Q: What does r²SCAN+rVV10 give for a surface W atom (bonded to 10 W, and to 3 C of the adsorbate; 0.1 Å above the adsorbate-free surface's top heavy atom) beside intact adsorbed Mo(C6H6)2 on bare W(110) slab (adsorbate coverage of 0.88 per nm²) (remark: partly dissociated, with a bond stretched by over 18%)?
A: The minimum W–W bond length is 2.74 angstrom, the maximum W–W bond length is 3.15 angstrom, the minimum W–C bond distance to the adsorbed species is 2.11 angstrom and the longest W–C bond length to the adsorbate is 2.45 angstrom.